formula & symmetry & system & method & result \\
\hline
tetragonal InGe$_{2}$ (indium germanide) & I4/mmm & - & vdW-DF3-opt1 & formation energy 0.22 eV per atom \\
monoclinic Mn-Au-Cu compound MnAu$_{8}$Cu$_{2}$ & C2/m & -0.75% biaxial strain in the (100) plane & PBEsol+DMFT & computed band gap 0.00 eV \\
Cd3ZnSSe3 & P3m1 & - & PET-MAD-S 1.6 (machine-learned potential) & volume 26.4 Å³ per atom \\
rhombohedral CaPtGe$_{2}$ (calcium platinum germanide) & R-3m & - & r2SCAN meta-GGA & volume 20.2 Å³ per atom \\
rhombohedral Pd-Tl compound Pd$_{4}$Tl$_{3}$ & R-3 & - & BEEF-vdW & formation energy -0.14 eV per atom \\
monoclinic Ni-Ag-Al compound NiAgAl$_{3}$ & Cm & on the lattice of NiAgIr3 & DFT (PBEsol) & mean distance to the nearest neighbour 2.513 Å; mean distance from the Al site to its 12 nearest neighbours 2.723 Å \\
monoclinic C$_{4}$H$_{6}$N$_{2}$Se$_{3}$ & P2$_{1}$/c & on the lattice of C4H6N2S3 & HSE12 & computed smallest direct gap 3.456 eV; hole mass (harmonic mean over directions) 2.875 m_e \\
monoclinic MnFeSi$_{2}$ (manganese iron silicide) & P2$_{1}$ & - & r2SCAN meta-GGA & density of states within about 0.2 eV of the Fermi level 0.513 states/eV per atom; spin polarisation near the Fermi level -66.58 %; largest spin moment on one atom 2.106 μB \\
monoclinic C$_{4}$H$_{16}$Cl$_{4}$FeN$_{2}$ & P2$_{1}$/c & at 2 GPa & PBEsol+SOC & largest spin moment on one atom 3.384 μB; largest orbital moment on one atom, in size 0.079 μB \\
cubic Sr$_{2}$ScAuO$_{6}$ (strontium scandium gold oxide) & Fm-3m & - & SevenNet-l3i5 (machine-learned potential) & longitudinal speed of sound in a polycrystal 5.864 km/s; transverse speed of sound in a polycrystal 3.206 km/s; elastic Debye temperature 447.6 K \\
trigonal BaMgCu$_{2}$P$_{2}$ (barium magnesium copper phosphide) & P-3m1 & - & DFT (PBEsol) & formation energy -0.64 eV per atom \\
cubic Ni-Au-In compound Ni$_{2}$AuIn & F-43m & - & r2SCAN meta-GGA & volume 14.7 Å³ per atom \\